## magnesia, oxygen vacancy, μ_tot(q = +1) = 1 μB, μ_tot(q = 0) = 0 μB
HISS results
remark: such values missed their lab check
emission linewidth at 0 K for electron capture by the +1 charge state: 0.71 eV
emission FWHM at 0 K for hole capture in charge state 0: 0.72 eV

## amorphous multicomponent oxide with In, Ga and Zn cations in a mole ratio of 1:2:1, O atom (bonded to 1 In, 1 Ga and 1 Zn; 3.16 Å from the defect) at interstitial H (charge +1; as a hydroxyl; nearest metals Zn at 2.2 Å, Zn at 2.6 Å, Ga at 2.7 Å, Ga at 2.8 Å and In at 2.9 Å)
LAK on r2SCAN geometries results
remark: such values missed their lab check; a learned potential made the glass
C_Q (e²qQ/h) of ¹⁷O: 4.17 MHz